Simulation summary

crystal & symmetry & functional & remark & highest-frequency Γ mode without LO–TO splitting [cm-1] \\
\hline
Cd5Se2Te3 & R3m & PBEsol & without LO-TO splitting & 186 \\
Zn$_{5}$CdS$_{2}$Se$_{4}$ & P1 & Stillinger-Weber (force field) & without LO-TO splitting & 436 \\